DFT results

Crystal  Space group  Case  Method  Result  experimental value
α-dilithium oxide  -  under biaxial strain of -1% in the (001) plane  PBEsol  calculated density 2.108 g/cm^3; average nearest-neighbor distance 1.970 Å; min. Li–1NN distance 1.970 Å; d_max from Li to its first coordination shell 1.970 Å; (001) out-of-plane strain 0.201 %  unstrained Li2O (Fm-3m): density 2.01 g/cm³ (288 to 293 K)
CaRu2P2  I4/mmm  -  PBEsol  calculated density 6.456 g/cm^3; average nearest-neighbor distance 2.478 Å; lattice parameter a 4.030 Å; c lattice constant 9.635 Å; mean Ru-site bond distance (CN = 4) 2.319 Å  a = 4.046, c = 9.771 Å (ThCr2Si2 type)
caesium magnesium bromide  P6_3/mmc  -  PBEsol  calculated density 4.125 g/cm^3; average nearest-neighbor distance 2.884 Å; lattice parameter a 7.554 Å; c lattice constant 6.467 Å; mean Mg-site bond distance (CN = 6) 2.661 Å  -
CdBeSSe  P3m1  -  PBEsol  calculated density 4.696 g/cm^3; average nearest-neighbor distance 2.284 Å; lattice parameter a 3.798 Å; c lattice constant 6.579 Å; mean Be-site bond distance (CN = 4) 2.250 Å  -